First-principles data

DFT-r2SCAN gives RhYGe2(105) in #71 a surface energy of 1.19 J/m^2.

r2SCAN+rVV10 predicts that chalcopyrite MgSiP2(103) has a surface energy of 1.14 J/m^2.